PtSeTe (Cm), Bi substituting for Te (site 1 of 3), 1 in 9 by PET-OMat-S (machine-learned potential) -> substitution energy 0.24 eV
ordered Ge1.5Si1.5C (P3m1, trigonal), antimony-for-germanium substitution (next to 1 Ge and 3 Si), substitution level 1/12 by PBE+D3 (remark: doubtful: it includes the strain energy of another functional's geometry) -> substitution energy 1.32 eV
WSSe (P-3m1, trigonal), nitrogen-for-sulfur substitution, biaxially strained by +1.5% in the ordered crystal's own (0001) plane, 1 out of 8 by rev-vdW-DF2 -> substitution energy 1.48 eV
alpha-LiSiNO, silver-for-lithium substitution, substitution level 1/8 by GGA-PBE (remark: doubtful: it includes the strain energy of another functional's geometry) -> substitution energy 3.84 eV
Ba2TiSnO6 (Fm-3m, cubic), indium-for-tin substitution, substitution level 1/4 by GGA-PBE -> substitution energy 1.83 eV
NbSiC2 (P6_3mc, hexagonal), gallium-for-niobium substitution, substitution level 1/8 by PET-OMat-S (machine-learned potential) -> substitution energy 0.32 eV
Ga4TeSe3 (P3m1), Zn substituting for Ga (site 2 of 4), 1 in 16 by DFT-LDA (remark: doubtful: it includes the strain energy of another functional's geometry) -> substitution energy 0.51 eV
Sc2In3GaN6 (P4mm, tetragonal), cadmium-for-scandium substitution (site 1 of 2), substitution level 1/8 by PET-OMat-S (machine-learned potential) -> substitution energy 5.29 eV
2H-MoS2 (P63/mmc), As substituting for S, under +1.5% of biaxial strain in the (0001) plane, 1 in 16 by PET-OMat-S (machine-learned potential) (remark: doubtful: it includes the strain energy of another functional's geometry) -> substitution energy 1.66 eV
Li4SrSe2Br2 (P4/mmm, tetragonal), chlorine-for-selenium substitution, substitution level 1/8 by MACE-MPA-0 (machine-learned potential) -> substitution energy -0.45 eV
TaWS3Se (P3m1, trigonal), antimony-for-tantalum substitution, substitution level 1/4 by MACE-MPA-0 (machine-learned potential) (remark: doubtful: it includes the strain energy of another functional's geometry) -> substitution energy 4.43 eV
bcc Fe, substitutional manganese dopant, substitution level 1/32 by r²SCAN (remark: doubtful: it includes the strain energy of another functional's geometry) -> substitution energy 0.73 eV
TiAsCl (P3m1, trigonal), vanadium-for-titanium substitution, -1% (0001) epitaxial strain, dopant fraction 1/9 by MACE-MPA-0 (machine-learned potential) (remark: doubtful: it includes the strain energy of another functional's geometry) -> substitution energy 0.97 eV
ordered Ge0.5Si0.5O2 (P-42_1m, tetragonal), antimony-for-germanium substitution, substitution level 1/4 by revPBE+D3(BJ) -> substitution energy 3.76 eV
ordered HfS0.5Se0.5Te (P3m1, trigonal), arsenic-for-sulfur substitution, substitution level 1/4 by PET-OMat-S (machine-learned potential) (remark: doubtful: it includes the strain energy of another functional's geometry) -> substitution energy 1.86 eV
In2GaSb3 (Cm, monoclinic), tin-for-gallium substitution, substitution level 1/5 by PBE+D3 (remark: doubtful) -> substitution energy 0.40 eV